Calculations on defect chalcopyrite HgGa2Se4 (I-4) with LDA yield a formation energy per atom of -0.50 eV per atom.

Calculations on As$_3$Ga$_2$In$_2$Sb (R3m, No. 160) with PET-OMat-S (machine-learned potential) yield a formation energy per atom of -0.18 eV per atom.